Calculated properties

When a Zn atom (bonded to 4 O; 2.82 Å from the defect) at interstitial H (charge +1; as a hydroxyl; nearest metals Ga at 2.5 Å, Zn at 2.5 Å, Zn at 2.8 Å, Ga at 3.0 Å and Zn at 3.3 Å) in amorphous Ga-Zn oxide (Ga:Zn = 1:2) is calculated with DFT (r2SCAN) (remark: such values missed their lab check; a learned potential made the glass; includes a lasting rearrangement of the glass), the ⁶⁷Zn NQCC (C_Q) is -12.2 MHz and the η_Q is 0.80. When a Zn atom (bonded to 4 O; 3.86 Å from the defect) at interstitial H (charge +1; as a hydroxyl; nearest metals Zn at 2.3 Å, Zn at 2.5 Å, In at 2.8 Å, In at 2.8 Å and In at 3.0 Å) in indium zinc oxide (amorphous, 1 In per 3 Zn) is calculated with HSE06 on r2SCAN geometries (remark: such values missed their lab check; a learned potential made the glass; includes a lasting rearrangement of the glass), the ⁶⁷Zn NQCC (C_Q) is 40.7 MHz. When a Zn atom (bonded to 4 O; 2.81 Å from the defect) at an O vacancy holding two H (charge +2; as one H on metal and a hydroxyl; the missing O was bonded to 2 In and 1 Zn; nearest metals Zn at 1.9 Å, In at 2.0 Å, In at 2.0 Å, In at 3.2 Å and Zn at 3.9 Å) in indium zinc oxide (amorphous, 1 In per 2 Zn) is calculated with DFT (r2SCAN) (remark: such values missed their lab check; a learned potential made the glass), the ⁶⁷Zn NQCC (C_Q) is 24.5 MHz and the η_Q is 0.61. We ran DFT (r2SCAN) on a Zn atom (bonded to 4 O; to 6 O without the defect; 2.67 Å from the defect) at an O vacancy holding two H (charge +2; as one H on metal and a hydroxyl; the missing O was bonded to 2 Ga and 1 Zn; nearest metals Ga at 1.6 Å, Zn at 2.7 Å, Ga at 2.8 Å, Ga at 2.8 Å and Ga at 3.1 Å) in amorphous In-Ga-Zn-O (In:Ga:Zn = 1:2:1) (remark: such values missed their lab check; a learned potential made the glass) and found that its ⁶⁷Zn NQCC (C_Q) is -14.7 MHz and its η_Q is 0.26. When a Zn atom (bonded to 4 O at 1.93 to 2.01 Å) (the lower in coupling of 2 such) in amorphous In-Zn oxide (In:Zn = 1:5) (defect-free, quenched sample 4) is calculated with HSE06 on r2SCAN geometries (remark: such values missed their lab check; a learned potential made the glass), the ⁶⁷Zn NQCC (C_Q) is -11.3 MHz. We ran DFT (r2SCAN) on a Zn atom (bonded to 4 O; 3.46 Å from the defect) at an O vacancy (charge +2; the missing O was bonded to 1 Ga and 3 Zn; nearest metals Zn at 2.3 Å, Zn at 2.4 Å, Zn at 2.5 Å, Ga at 3.1 Å and Zn at 3.4 Å) in gallium zinc oxide (amorphous, 1 Ga per 5 Zn) (remark: such values missed their lab check; a learned potential made the glass; includes a lasting rearrangement of the glass) and found that its ⁶⁷Zn NQCC (C_Q) is 33.1 MHz and its η_Q is 0.47. When a Zn atom (bonded to 4 O; to 5 O without the defect; 2.74 Å from the defect) at an O vacancy with one H 2.5 Å away (charge -1; as H on metal; the missing O was bonded to 2 In, 1 Ga and 1 Zn; the metals nearest to the vacant site are In at 1.8 Å, In at 1.9 Å, In at 2.7 Å, In at 3.3 Å and Ga at 3.6 Å) in amorphous In-Ga-Zn-O (In:Ga:Zn = 5:1:3) is calculated with DFT (r2SCAN) (remark: such values missed their lab check; a learned potential made the glass; it may ionize in a larger cell; metals trap two of the electrons, and in HSE06 such forms are almost never as stable as charge +1; the sign means little, as η is near 1), the ⁶⁷Zn NQCC (C_Q) is -20.0 MHz and the η_Q is 0.90. We ran LAK on r2SCAN geometries on a Zn atom (bonded to 5 O; 2.44 Å from the defect) at interstitial H (charge -1; as a hydroxyl; nearest metals Zn at 2.4 Å, Ga at 2.4 Å, Zn at 2.4 Å, Zn at 2.7 Å and Ga at 3.1 Å) in amorphous In-Ga-Zn-O (In:Ga:Zn = 2:1:3) (remark: such values missed their lab check; a learned potential made the glass; it may ionize in a larger cell; metals trap two of the electrons, and in HSE06 such forms are almost never as stable as charge +1) and found that its ⁶⁷Zn NQCC (C_Q) is -10.0 MHz.